[DFT (r2SCAN)] InGaZnO4 in the amorphous state, In atom (bonded to 5 O; 2.76 Å from the defect) at interstitial H (charge +1; as a hydroxyl; nearest metals Ga at 2.5 Å, In at 2.6 Å, In at 2.8 Å, Zn at 2.8 Å and Ga at 2.8 Å) (remark: such values missed their lab check, which had only other elements; a learned potential made the glass): ¹¹⁵In NQCC (C_Q) = -392 MHz, electric field gradient asymmetry parameter = 0.39